Calculated properties

When the Sc(Ti) defect in B2 TiRu (space group Pm-3m) (1 in 16) is calculated with DFT-r2SCAN, the a-axis length is 3.078 Å, the average distance from the impurity site to the 8 nearest atoms is 2.709 Å and the ΔV_atom/V_atom is 0.785 %. When S substituting for Se in PtSeTe (space group P3m1) (1 in 9) is calculated with DFT-PBE, the a-axis length is 3.938 Å, the unit-cell edge length c is 5.237 Å, the average distance from the impurity site to the 3 nearest atoms is 2.494 Å and the ΔV_atom/V_atom is -0.482 %. We ran DFT-PBE on Na substituting for Ca in C15 CaPt2 (space group Fd-3m) (1 in 8) and found that its a-axis length is 7.697 Å, its average distance from the impurity site to the 16 nearest atoms is 3.215 Å and its ΔV_atom/V_atom is -0.503 %. We ran DFT-PBE on Zr substituting for Lu in B2 LuAu (space group Pm-3m) (25% Zr) and found that its a-axis length is 3.509 Å, its average distance from the impurity site to the 8 nearest atoms is 3.039 Å and its ΔV_atom/V_atom is -2.415 %. We ran DFT-r2SCAN on C substituting for N (site 4 of 4) in Al3N2P (space group P3m1) (25% C) and found that its a-axis length is 3.291 Å, its unit-cell edge length c is 17.08 Å, its average distance from the impurity site to the 4 nearest atoms is 1.941 Å and its ΔV_atom/V_atom is 0.945 %. We ran DFT (LDA) on In2Al5 (space group C2/m) and found that its a-axis length is 8.942 Å, its b-axis lattice constant is 2.964 Å, its unit-cell edge length c is 9.971 Å, its theoretical density is 4.600 g/cm³, its average nearest-neighbour interatomic distance is 2.778 Å and its lattice parameter β (conventional cell) is 95.15 degrees. We ran DFT-PBEsol on ordered In0.5Ga0.5AlO3 (space group P-3m1) and found that its a-axis length is 3.163 Å and its unit-cell edge length c is 11.84 Å. We ran DFT (LDA) on Mg4P2Se (space group P4/mmm) and found that its a-axis length is 5.281 Å and its unit-cell edge length c is 5.187 Å.